First-principles data

According to DD-r2SCAN, the O(As)-V(Ga) associate in gallium(III) arsenide (in its lowest form at each charge) has an ε(0/1−) − Ev of 0.27 eV, a pressure dependence of the (0/-1) level above EV, d(ET − EV)/dP of -9 meV/GPa and a pressure coefficient of the energy separation from the (0/-1) level up to the CBM of 123 meV/GPa.